Calculations on AgHg2InSe4 (I-42m) with r²SCAN+rVV10 yield a D_calc of 6.89 g/cc, an energy relative to the most stable decomposition products of 13 meV atom⁻¹, a cohesive energy (E_coh) of 2.63 eV per atom and a total density of states (TDOS) at EF of 0.00 per eV per atom. Calculations on anti-Ruddlesden-Popper Ca4Sb2O (I4/mmm) with r²SCAN+rVV10 yield a D_calc of 3.95 g/cc, an energy relative to the most stable decomposition products of -74 meV atom⁻¹ and a cohesive energy (E_coh) of 4.35 eV per atom.